Calculated properties

formula & symmetry & functional & modulus of rigidity [GPa] & elastic modulus [GPa] & lateral contraction ratio ν & theoretical density [g/cm³] & bulk modulus B [GPa] & universal anisotropy factor A_U & measured \\
\hline
Sc4O & Cmce & r²SCAN & 41.4 & 106 & 0.28 & 3.36 & 79.9 & 0.67 & - \\
CaRh2P2 & P3221 & r²SCAN & 53.0 & 140 & 0.32 & 5.80 & 130 & 0.24 & - \\
MgMn2Rh3 & P4/mmm & r²SCAN & 78.5 & 202 & 0.29 & 8.67 & 156 & 0.29 & - \\
LaPt2In7 & I4/mmm & r²SCAN & 40.9 & 105 & 0.28 & 9.32 & 80.4 & 0.05 & - \\
BaMgAgAu & R3m & r²SCAN & 18.4 & 48.0 & 0.31 & 6.99 & 40.3 & 0.25 & - \\
NbAu2Zn & P4/mmm & r²SCAN & 48.8 & 133 & 0.36 & 13.9 & 160 & 1.1 & - \\
MnFe3Al2 & Cmmm & r²SCAN & 67.1 & 172 & 0.28 & 6.04 & 130 & 4.0 & - \\
C14H12CdN8S2 & C2/c & r2SCAN+rVV10 & 5.0 & 13.7 & 0.36 & 1.89 & 16.2 & 1.6 & - \\
CaLaSb & I4/mmm & r2SCAN+rVV10 & 32.9 & 81.3 & 0.23 & 5.24 & 50.9 & 0.59 & - \\
spinel CdSc2S4 & - & r²SCAN & 26.8 & 72.1 & 0.34 & 3.51 & 76.8 & 0.80 & - \\
YIr2GeSi & P4/nmm & r²SCAN & 67.4 & 180 & 0.34 & 11.2 & 186 & 0.03 & - \\
Hf4RhZn & P4/mmm & r²SCAN & 62.6 & 163 & 0.30 & 12.8 & 134 & 0.49 & - \\
CaPd9Bi2 & P4/mmm & r²SCAN & 45.7 & 123 & 0.34 & 11.4 & 131 & 0.27 & - \\
Sc3Mn3Ge2Si & P-62m & r²SCAN & 70.6 & 170 & 0.20 & 5.17 & 95.0 & 0.23 & - \\
C2H8N2O7V2Zn2 & P21 & r2SCAN+U+rVV10 & 21.7 & 56.6 & 0.30 & 3.00 & 45.2 & 0.79 & - \\
Rb2MnSiS4 & Fddd & r2SCAN+rVV10 & 10.4 & 26.4 & 0.27 & 2.88 & 18.7 & 0.87 & - \\
Al3O3N & R-3m & r²SCAN & 150 & 370 & 0.24 & 3.74 & 234 & 0.75 & Al3O3N (cubic, Fd-3m): density 3.78 g/cm³ (calculated from lattice parameter); Al3O3N (spinel, Fd-3m): Young's modulus 330 GPa (298 K) \\
ordered Mg1.5Zn0.5Sn & Ibam & r²SCAN & 15.9 & 43.0 & 0.35 & 4.58 & 46.2 & 1.1 & - \\
Nd3NbO7 & Pnma & r²SCAN & 69.3 & 176 & 0.27 & 6.62 & 120 & 0.49 & - \\
Zr2Pd9In & P4/mmm & r²SCAN & 77.9 & 204 & 0.31 & 10.9 & 175 & 0.27 & - \\
LaZrIr2Al & I-4m2 & r²SCAN & 11.3 & 32.9 & 0.46 & 10.2 & 134 & 17 & - \\
La5As4Te & C2/m & r2SCAN+rVV10 & 41.7 & 104 & 0.25 & 6.17 & 69.7 & 1.1 & - \\
Cu2MgSnTe4 & P-42m & r2SCAN+rVV10 & 18.9 & 50.3 & 0.33 & 5.49 & 49.8 & 0.72 & - \\
Mn2FeB2 & P4/mbm & r²SCAN & 163 & 393 & 0.20 & 6.96 & 220 & 0.32 & - \\
Sc2TiMnSi2 & P-4m2 & r²SCAN & 62.7 & 155 & 0.24 & 3.97 & 98.2 & 0.57 & - \\
defect chalcopyrite HgIn2Se4 & - & r2SCAN+rVV10 & 15.9 & 41.2 & 0.30 & 6.20 & 33.8 & 1.3 & density 6.3 g/cm³ (defect chalcopyrite) \\
HoTiGe & P4/nmm & r²SCAN & 60.9 & 150 & 0.24 & 7.63 & 94.8 & 0.67 & - \\
Nb4MoSi3 & I4/mcm & r²SCAN & 117 & 296 & 0.27 & 7.34 & 213 & 0.15 & - \\
Li2Cu2O(SO4)2 & P42 & r²SCAN & 25.7 & 63.8 & 0.24 & 3.31 & 37.3 & 1.0 & - \\
Sr2PtSbN & P4/mmm & r2SCAN+rVV10 & 39.3 & 99.5 & 0.27 & 6.94 & 62.0 & 2.2 & - \\
Cr2Rh9Cu & P4/mmm & r²SCAN & 132 & 335 & 0.27 & 11.3 & 240 & 0.47 & - \\
YScO3 & R-3 & r²SCAN & 73.0 & 191 & 0.31 & 4.63 & 163 & 0.31 & YScO3 (perovskite, Pnma): density 4.931 g/cm³ (from unit-cell volume) \\